optB88-vdW run on trigonal Zr2Ge (space group P31m), Vac_Ge^0 (site 2 of 2), 27 atoms per supercell finished: density of states within about 0.4 eV of the Fermi level = 0.854 states/eV per atom
r2SCAN run on trigonal Sc2HfRu3 (space group P-3m1), Pd_Ru (next to 1 Hf and 7 Sc), 1 out of 18 finished: density of states within about 0.4 eV of the Fermi level = 0.534 states/eV per atom
PBEsol run on orthorhombic Sr2Pt4Ga3Bi (space group C222), Li_Ga (4-fold site), 1 out of 9 finished: density of states within about 0.4 eV of the Fermi level = 0.464 states/eV per atom
HSE06 run on Ag3Zn4Al4 (space group P-1) finished: density of states within about 0.4 eV of the Fermi level = 0.259 states/eV per atom
r2SCAN+D3(BJ) run on rhombohedral Ca4Zr3TaN8 (space group R-3m), O_N (next to 3 Ca and 3 Zr), 1 out of 16 finished: density of states within about 0.4 eV of the Fermi level = 0.166 states/eV per atom
SCAN+rVV10 run on rhombohedral TaS2 (space group R-3m), Te_S (site 2 of 2), 1 out of 16 finished: density of states within about 0.4 eV of the Fermi level = 0.444 states/eV per atom
HSE12 run on monoclinic SnTiNb2S8 (space group Cm) finished: density of states within about 0.4 eV of the Fermi level = 0.238 states/eV per atom
PBEsol run on D019 MoCo3 (space group P63/mmc), Re substituting for Mo, 25% Re finished: density of states within about 0.4 eV of the Fermi level = 0.962 states/eV per atom, spin polarisation near the Fermi level = 0.45 %, net spin moment of the cell = 3.069 μB, largest spin moment on one atom = 0.312 μB
optB86b-vdW run on Na2TcI6 (space group R-3), Cl substituting for I, 1 in 24 finished: density of states within about 0.4 eV of the Fermi level = 0.832 states/eV per atom
LDA (VWN) run on CaMgAg4 (space group F-43m) finished: density of states within about 0.4 eV of the Fermi level = 0.483 states/eV per atom
PBEsol run on orthorhombic Zr4Ti2Ge3 (space group Amm2) finished: density of states within about 0.4 eV of the Fermi level = 0.775 states/eV per atom, energy of mixing from Zr2Ge and Ti2Ge in the P-62m structure = 113.3 meV/atom
r2SCAN run on trigonal Ba3ScTi2O9 (space group P-3m1), Sc_Ti^0, 30 atoms per supercell finished: density of states within about 0.4 eV of the Fermi level = 0.507 states/eV per atom, spin polarisation near the Fermi level = -55.64 %, largest spin moment on one atom = 0.171 μB
PBEsol run on tetragonal NbW (space group P4/nmm) finished: density of states within about 0.4 eV of the Fermi level = 0.642 states/eV per atom
PBEsol run on B2 PdCu, Au_Pd, 1 out of 16 (remark: doubtful) finished: density of states within about 0.4 eV of the Fermi level = 0.890 states/eV per atom
PBEsol run on tetragonal Ca2Cu3ZnGa4 (space group P-4m2) finished: density of states within about 0.4 eV of the Fermi level = 0.429 states/eV per atom
r2SCAN+SOC run on orthorhombic TaNb7N5 (space group Amm2), Vac_Nb^0 (site 1 of 4), 26 atoms per supercell finished: density of states within about 0.4 eV of the Fermi level = 0.481 states/eV per atom
SCAN+rVV10 run on orthorhombic MgCuSb (space group Pnma), Bi_Sb, 1 out of 16 finished: density of states within about 0.4 eV of the Fermi level = 0.138 states/eV per atom
r2SCAN run on cubic Ti4Co7Ge6 (space group Im-3m), Sb_Co (6-fold site), 1 out of 14 finished: density of states within about 0.4 eV of the Fermi level = 0.631 states/eV per atom, spin polarisation near the Fermi level = -3.69 %, largest spin moment on one atom = 1.323 μB
rMS-RPBEl run on cubic HfRhPdSn (space group F-43m), Vac_Hf^0, 32 atoms per supercell finished: density of states within about 0.4 eV of the Fermi level = 0.592 states/eV per atom
PBEsol run on tetragonal Zr3TiN4 (space group I4/mmm), Vac_Zr^0 (site 1 of 2), 32 atoms per supercell finished: density of states within about 0.4 eV of the Fermi level = 0.332 states/eV per atom
r2SCAN+SOC run on monoclinic TaMo4S10 (space group Cm), Vac_S^0 (site 6 of 10), 30 atoms per supercell finished: density of states within about 0.4 eV of the Fermi level = 0.245 states/eV per atom
HSE06+D3(BJ) run on ZrTiSn2S8 (space group P2/m), As substituting for S (next to 2 Sn and 1 Zr), 1 in 16 finished: density of states within about 0.4 eV of the Fermi level = 0.145 states/eV per atom
r2SCAN run on tetragonal NbPd5Ag2 (space group I4/mmm), In_Pd (next to 4 Ag, 2 Nb and 6 Pd), 1 out of 20 finished: density of states within about 0.4 eV of the Fermi level = 0.457 states/eV per atom
PBEsol run on hexagonal Ta4CN3 (space group P-6m2) finished: density of states within about 0.4 eV of the Fermi level = 0.351 states/eV per atom
OFR2 run on orthorhombic Y2Al (space group Pnma) finished: density of states within about 0.4 eV of the Fermi level = 0.895 states/eV per atom
SCAN run on tetragonal CaRuC (space group P4/nmm) finished: density of states within about 0.4 eV of the Fermi level = 0.444 states/eV per atom
optB88-vdW run on RuAg6IrPd (space group Imm2) finished: density of states within about 0.4 eV of the Fermi level = 0.731 states/eV per atom, spin polarisation near the Fermi level = -19.25 %, largest spin moment on one atom = 1.391 μB
HSE06 run on tetragonal Sr2Pt4Ga3Sn (space group P-4m2), Pb_Sn, 1 out of 4 finished: density of states within about 0.4 eV of the Fermi level = 0.395 states/eV per atom
HSE06 run on zeta phase FeZn13, Ga_Zn (site 1 of 5), 7.69% Ga-doped finished: density of states within about 0.4 eV of the Fermi level = 0.186 states/eV per atom
HSE06 run on tetragonal Ba2SrPd4Sn3 (space group P-4m2) finished: density of states within about 0.4 eV of the Fermi level = 0.497 states/eV per atom
r2SCAN run on orthorhombic Ba2PdSn3 (space group Fmmm), Vac_Ba^0 (next to 4 Pd and 8 Sn), 24 atoms per supercell finished: density of states within about 0.4 eV of the Fermi level = 0.543 states/eV per atom
SG4 run on Ti2ZnN MAX phase, As_N, 1 out of 8 finished: density of states within about 0.4 eV of the Fermi level = 0.593 states/eV per atom